Computed values

Q: What does PBEsol give for LiAu2 (space group P-3m1) (+2.4% biaxial strain in the (0001) plane)?
A: The lowest optical phonon at the zone centre (negative if imaginary) is 39.47 cm⁻¹.

Task: estimate the HSE06@PBE result for WMoTe4 (space group P-3m1) (+0.75% biaxial strain in the (0001) plane).
Answer: calculated band gap 1.08 eV

Q: What does PBE+U give for Ba₃CoPtO₆ (space group C2/c)?
A: The largest spin moment on one atom is 2.690 μB.

Q: What does PBE give for VSnS4 (space group Cmmm)?
A: The net moment is 0.18 μB/atom.

Q: What does PET-MAD-S 1.6 (machine-learned potential) give for Ti₂NbN₃ (space group Immm) (-1% biaxial strain parallel to (100))?
A: The volume is 9.8 Å³/atom.

Q: What does PET-OMat-S (machine-learned potential) give for V₆AlSiC₄ (space group P6̄m2) (remark: without LO-TO splitting)?
A: The top optical phonon is 700 cm-1.

Task: estimate the MACE-MPA-0 (machine-learned potential) result for chromium tantalate (space group Cmmm) (remark: without LO-TO splitting).
Answer: top optical phonon 793 cm-1

Q: What does r2SCAN give for GeC₅Si₂ (space group Cm) (uniaxially strained by +1% along [100])?
A: The volume is 9.6 Å³/atom.

Task: estimate the PBEsol result for hexagonal pentatantalum trisilicide (biaxially strained by +2% in the (0001) plane, cell otherwise fixed).
Answer: density of states within about 0.4 eV of the Fermi level 0.666 states/eV per atom

Task: estimate the PBEsol result for SrCaTi₂O₆ (space group I4̄2m) (biaxially strained by -4.5% in the (001) plane, cell otherwise fixed).
Answer: mean distance to the nearest neighbour 1.998 Å, shortest distance from O to its first shell of neighbours 1.882 Å and longest distance from O to its first shell of neighbours 1.952 Å

Q: What does PBE+rVV10L give for PbAs₂Se₂Te₂ (space group R3̄m)?
A: The volume is 27.3 Å³/atom.

Task: estimate the SevenNet-l3i5 (machine-learned potential) result for Mn₂NiGaN (space group P4/mmm) (sheared by +3.6% between the [001] and [100] axes).
Answer: energy relative to the unstrained cell 1.485 meV/atom and shear stress 1.204 GPa

Task: estimate the PET-OMat-S (machine-learned potential) result for InMnO3 (space group P63/mmc) (-0.8% biaxial strain in the (0001) plane) (remark: not the ground state).
Answer: volume 12.1 Å³/atom

Q: What does LDA give for Pb₂CaI₆ (space group P3m1) (+0.75% biaxial strain parallel to (0001))?
A: The hole mass (harmonic mean over directions) is 0.677 m_e, the energy relative to the unstrained cell is 0.382 meV/atom and the mean in-plane stress, positive in tension is 0.222 GPa.

Task: estimate the r2SCAN result for SrI2 (space group Fm-3m).
Answer: lattice constant a 8.044 Å, density 4.358 g/cm³, mean distance to the nearest neighbour 3.483 Å, shortest distance from I to its first shell of neighbours 3.483 Å and longest distance from I to its first shell of neighbours 3.483 Å
Experimentally, SrI2 (Pbca) has a density of 4549 kg/m³ (298 K).

Q: What does PBE+D3(BJ) give for Nb₂W₂Se₇Te (space group Cm) (-1.5% biaxial strain parallel to (100))?
A: The energy relative to the unstrained cell is 6.457 meV/atom and the mean in-plane stress, positive in tension is -3.097 GPa.

Task: estimate the r2SCAN+D3(BJ) result for 3R-gallium(II) selenide (biaxially strained by +2% in the (0001) plane, cell otherwise fixed).
Answer: hole mass (harmonic mean over directions) 0.296 m_e, energy relative to the unstrained cell 7.246 meV/atom and mean in-plane stress, positive in tension 2.398 GPa
As measured, GaSe (phase not stated) has a hole mass of 0.5 m_e (density-of-states, approximate value, p-type, Hall constant).

Q: What does PBE+U give for Ca₂PbV₂O₈ (space group R3m)?
A: The lattice constant a is 5.725 Å and the lattice constant c is 19.35 Å.

Task: estimate the rSCAN result for CoV₂RuO₆ (space group R3) (remark: doubtful).
Answer: density of states within about 0.2 eV of the Fermi level 0.453 states/eV per atom, spin polarisation near the Fermi level 99.97 % and largest spin moment on one atom 2.523 μB

Q: What does GW (G0W0@PBE) give for MoWSSe₃ (space group P3m1) (uniaxially strained by +1.5% along [0001]) (remark: doubtful: the result may have an error that comes from the set-up or the analysis)?
A: The calculated band gap is 1.21 eV.

Task: estimate the PBEsol result for Pb₂HfZrO₆ (space group P4mm) (+2% biaxial strain parallel to (100)).
Answer: mean electron mass 0.33 m_e

Task: estimate the PET-OMat-S (machine-learned potential) result for PdNiZn₂ (space group Pmmm) (sheared by +1.2% between the [100] and [001] axes).
Answer: energy relative to the unstrained cell 0.381 meV/atom and shear stress 0.758 GPa

Q: What does PBE give for In₃GaTe₄ (space group I422) (uniaxially strained by -2.4% along [001])?
A: The energy relative to the unstrained cell is 3.051 meV/atom and the uniaxial stress, positive in tension is -1.203 GPa.

Task: estimate the r2SCAN result for a two-dimensional (2D) nanosheet of germanium monotelluride (in-plane strain: +0.5%, biaxial).
Answer: ionization energy 4.40 eV